Computed values

CuTi3 (Fm-3m) by HSE12s → spin polarization ratio near the Fermi energy 12.71 %, Hill shear modulus 49.65 GPa, Hill Young's modulus EH 129.8 GPa, C11 145.6 GPa, C12 95.42 GPa, C44 78.16 GPa
Cr2Se3 (R-3c) by GGA-PBEsol (remark: doubtful: two programs disagree under PBEsol) → spin polarization ratio near the Fermi energy 77.89 %
B2CrMn (Amm2), at the lattice parameters of WCrB2 by HISS (remark: doubtful: the cells may be in different spin or electronic states, so their differences needn't come from the stated change) → spin polarization ratio near the Fermi energy 34.06 %
La4Ni3O8 (I4/mmm) by r²SCAN (remark: doubtful: two programs disagree under PBEsol) → spin polarization ratio near the Fermi energy -27.49 %